Simulation summary

[HSE06] a Si vacancy near the interface of SiO2 on Si0.75Ge0.25(110) strained to Si, 4.5 Å into the Si0.75Ge0.25 from interface 2, at a site bonded to 1 Ge + 3 Si (remark: one site in one model; one charge is only metastable; a broken-symmetry spin state; this method missed its lab check): ε(+1/0) − E_VBM, Si₀.₇₅Ge₀.₂₅ = -0.20 eV, E_c − E(+1/0), Si₀.₇₅Ge₀.₂₅ = 1.09 eV, (+1/0) charge transition level above the VBM of amorphous SiO₂ = 3.66 eV, trap depth below the conduction band of amorphous SiO₂, +1/0 transition = 3.81 eV